Simulation summary

Calculations on BaGa(BO3)F2 [P63/m, no. 176] with TASK yield a calculated energy difference ΔE_g between the smallest direct and fundamental band gaps in TASK of 0.45 eV.

Calculations on Y3AlSe6 [Cmc21] with TASK yield a calculated energy difference ΔE_g between the smallest direct and fundamental band gaps in TASK of 0.01 eV.

Calculations on MgScAlO4 [P21/m, no. 11] with TASK yield a calculated energy difference ΔE_g between the smallest direct and fundamental band gaps in TASK of 0.02 eV.

With TASK, we obtain for Ba4Cu2Sc2O9 [Fmmm, no. 69] a calculated energy difference ΔE_g between the smallest direct and fundamental band gaps in TASK of 0.05 eV.

Calculations on zinc-blende BeSe [F-43m] with TASK yield a calculated energy difference ΔE_g between the smallest direct and fundamental band gaps in TASK of 2.28 eV.

Calculations on ZnAlON [Pmc21, no. 26] with TASK yield a calculated energy difference ΔE_g between the smallest direct and fundamental band gaps in TASK of 0.41 eV.

Calculations on Zr3GeO8 [I-42m] with TASK yield a calculated energy difference ΔE_g between the smallest direct and fundamental band gaps in TASK of 0.13 eV.

Calculations on ScInS3 [Cmc21, no. 36] with TASK yield a calculated energy difference ΔE_g between the smallest direct and fundamental band gaps in TASK of 0.05 eV.